At the r2SCAN+rVV10 with HSE06 band edges level, an orthorhombic BaSiN2 (010)/orthorhombic AlGaN2 (100) [wurtzite (11-20)] stack shows a valence-band offset (BaSiN2 minus AlGaN2) of 2.07 eV and a conduction-band offset (BaSiN2 minus AlGaN2) of 1.82 eV. At the r2SCAN+rVV10 with HSE06 band edges level, a cubic CaTe (100)/cubic CeO2 (111) stack shows a valence-band offset (CaTe minus CeO2) of 2.77 eV and a conduction-band offset (CaTe minus CeO2) of 1.31 eV.